First-principles data

Task: estimate the r²SCAN result for Th2Cd3Sn3 (Pmmm).
Answer: V_zz(Th) 3.90 ×10²¹ V/m², η_Q(Th) 0.47, abs(C_Q) for Th 293 MHz and highest Th NQR frequency 84.6 MHz

Task: estimate the r²SCAN result for Ni3RhPt2 (P4/mmm) (remark: metallic, and in good metals electrons carry most of the heat).
Answer: K/G 2.27, speed of sound (longitudinal) 5.10 km/s, transverse wave speed c_T 2.69 km/s, Debye sound velocity v_D 3.00 km/s, Debye temperature (Θ_D) 381 K and theoretical minimum κ_L 1.1 W/(m·K)

Task: estimate the r²SCAN result for Ta7Fe6 (R-3m).
Answer: D(E_F) with spin-orbit interaction 0.75 per eV per atom and cohesive energy including spin-orbit coupling 6.27 eV per atom

Task: estimate the r²SCAN result for BaAl2Ge2O8 (P21/c).
Answer: hole mass parallel to the c-axis 11 m0, b-axis hole effective mass 24 m0 and hole mass along the a-axis 28 m0

Q: What does r²SCAN give for SrCuVO4(OH) (P212121)?
A: The magnetic moment is 0.00 μB per atom.

Task: estimate the r²SCAN result for ScZr3C2S2 (P3m1).
Answer: bulk modulus K 162 GPa

Task: estimate the r2SCAN+rVV10 result for La2PS (Pmmn).
Answer: plasma frequency ω_p 4.13 eV, v_F,rms 6.87 ×10⁵ m/s, resistivity–mean free path product (ρλ) 20.5 ×10⁻¹⁶ Ω m², lowest Drude plasma frequency 3.83 eV, highest plasma frequency ω_p in any direction 4.50 eV and ρλ product along the best axis 17.8 ×10⁻¹⁶ Ω m²

Task: estimate the r²SCAN result for Sc2CuZn16 (R3m).
Answer: intensity reflection coefficient at 450 nm 59 %, intensity reflection coefficient at 550 nm 54 %, intensity reflection coefficient at 633 nm 54 % and intensity reflection coefficient at 650 nm 55 %

Task: estimate the r2SCAN+rVV10 result for C22H12S2 (P1).
Answer: electron density-of-states effective mass 5.2 m0, effective density of states in the conduction band at 300 K 2.9e+20 per cm³, gap to the next-higher conduction band 0.14 eV, hole effective mass m_p* 5.1 m0, m_dh* 3.8 m0 and valence band effective density of states N_v at 300 K 1.9e+20 per cm³

Task: estimate the r2SCAN shifted to the HSE06 gap with spin–orbit coupling result for ordered Hg0.75Cd0.25F2 (Pm-3m).
Answer: direct absorption onset at α = 10 μm⁻¹ 4.88 eV, direct optical absorption coefficient α at λ = 589 nm 0.00 per μm and theoretical maximum power conversion efficiency of a 0.5 μm thick solar cell from direct absorption 0.9 %

Task: estimate the HSE result for hafnium pyrophosphate (P21/c).
Answer: calculated min. direct gap 7.12 eV, calculated band-gap energy (incl. SOC) 7.07 eV and calculated smallest same-k valence-to-conduction gap with SOC 7.07 eV

Task: estimate the r2SCAN+rVV10 result for Y6AsTe2Se3 (C2/m).
Answer: minimum Y–As interatomic distance 2.83 Å, minimum Y–Se interatomic distance 2.83 Å and minimum Y–Te interatomic distance 3.08 Å

Q: What does r²SCAN give for SrAg3F12 (R-3c)?
A: The formation enthalpy is -1.64 eV per atom.

Task: estimate the r²SCAN result for Ga2Ti2O7 (P21/c).
Answer: effective mass of electrons along the crystallographic b axis 3.2 m0, electron effective mass m* along a direction tilted 11° from the reciprocal axis a* 3.2 m0 and electron effective mass in a direction tilted 11 degrees from the c axis 12 m0

Task: estimate the r²SCAN result for Bi2Sn2O7 (Cc).
Answer: second-order elastic constant C46 -4.1 GPa

Q: What does r2SCAN+U give for hexagonal potassium hexafluoromanganate(IV)?
A: The saturation magnetic polarisation J_s is 0.27 T.